Computed values

amorphous In-Ga-Zn oxide (In:Ga:Zn = 2:1:2), O atom (bonded to 1 Ga and 3 Zn; 2.72 Å from the defect) at an O vacancy holding one H (charge +1; as H on metal; the missing O was bonded to 1 In, 1 Ga and 2 Zn; nearest metals Zn at 2.0 Å, Zn at 2.0 Å, Ga at 2.2 Å, In at 2.9 Å and Zn at 3.1 Å); r2SCAN (remark: not checked against measurements; a learned potential made the glass; includes a lasting rearrangement of the glass; without the cell's charged background, about 0.2 eV higher per unit of positive charge; with the core hole its sign may differ); initial-state O 1s binding-energy shift (relative to its element's mean in the defect-free film): -0.20 eV; initial-state O 1s binding-energy shift (relative to the same atom without the defect): 0.24 eV
SiH₃Cl(ads) → SiH₂Cl(ads) + H(ads) on Si-terminated PtSi(011) (axes b < a < c); RPBE//rev-vdW-DF2 (remark: the reactant is unbound in this method, so this means little); activation barrier from the adsorbed reactant: 0.37 eV
isolated neutral As–Sr diatomic system, lowest-energy electronic solution found, head-on encounter, energy as E_CM; scalar-relativistic CCSD(T) (remark: not checked against measurements); distance of closest approach (at 1000 eV): 0.617 Å; distance of closest approach (at 3000 eV): 0.4339 Å
wurtzite GaN with 25% Sc on the cation sublattice, (0001) layer biaxially strained by +2%, one Ga₃₆Sc₁₂N₄₈ quasirandom cell, no configurational averaging; LDA (remark: not checked against measurements); static permittivity perpendicular to c (at fixed strain): 11.16; static permittivity along c (at fixed strain): 14.15
amorphous gallium zinc oxide with an atomic Ga:Zn ratio of 2:1, O atom (bonded to 3 Ga; 2.75 Å from the defect) at an O vacancy holding two H (charge 0; as two H on metals; the missing O was bonded to 3 Ga; nearest metals Ga at 1.6 Å, Ga at 2.2 Å, Ga at 3.1 Å, Zn at 3.2 Å and Ga at 3.3 Å); r2SCAN (remark: such values missed their lab check; a learned potential made the glass); quadrupole coupling C_Q of ¹⁷O: 5.53 MHz; field-gradient asymmetry η: 0.28
hydrolytic cleavage of the Si–H bond in SiH(SiH₃)₂-H (a cluster representing silicon) in liquid water, 1 further explicit water, in pure water, direct path with no adduct; DLPNO-CCSD(T)/CBS//B3LYP-D4 plus ωB97M-V/SMD solvation (remark: this method missed its lab check); Gibbs energy barrier at 25 °C (largest rise from the reactants or any minimum reached first): 176.9 kJ/mol; log10 of the Eyring rate per bond in s⁻¹ (25 °C, in pure water): -18.2
the intermediate in the aqueous cleavage of the Si-H bond of Si(GeH3)2(OH)-H (a cluster model of SiGe) by HF2⁻, 3 further explicit waters, etchant at 1 mol/L, associative path; at this point: adduct; ωB97M-V/SMD//B3LYP-D4; Si-H Wiberg bond order (bond to the leaving group): 0.90; intrinsic atomic orbital charge on the central Si: 0.85 e; intrinsic atomic orbital charge on the leaving H: -0.18 e; Si-F Wiberg bond order (new bond): 0.41
reaction of Si(CH₃)₃(OSiF₃) with H₂O in water to give Si(OH)(CH₃)₃ and SiF₃(OH), in pure water, 1 M undissociated molecules, continuum solvation only; DLPNO-CCSD(T)/CBS//B3LYP-D4 plus ωB97M-V/SMD solvation (remark: checked against only a few measurements); Gibbs energy of reaction at 25 °C: 12.7 kJ/mol
gas-phase dissociative ionization e⁻ + HfCl2(NMe2) → HfCl2⁺ + NMe2 + 2 e⁻; r²SCAN-D4//ωB97X-D3(BJ) (remark: not checked against measurements); thermochemical threshold energy at 0 K: 11.50 eV
α-arsenic telluride (space group C2/m, no. 12), Sn atom occupying a Te lattice site, at the 4i position with 3 As nearest neighbours at 2.80 Å on average; HSE06 (remark: a charge may not be stable; this method missed its lab check on levels); zero phonon line (hole capture at charge -1): 0.45 eV
the reaction AlH2Cl* → AlH2* + Cl* on Al-terminated γ-TiAl(110); RPBE//rev-vdW-DF2; energy of the transition state relative to the gas-phase reactant: -1.06 eV
amorphous indium gallium zinc oxide with an atomic ratio of In:Ga:Zn = 1:2:1, O atom (bonded to 2 Ga and 1 Zn; 3.29 Å from the defect) at interstitial H (charge +1; as a hydroxyl; nearest metals Ga at 2.4 Å, Ga at 2.4 Å, Zn at 2.4 Å, Ga at 2.7 Å and Zn at 2.9 Å); HSE06 on r²SCAN geometries (remark: such values missed their lab check; a learned potential made the glass); quadrupole coupling C_Q of ¹⁷O: -5.55 MHz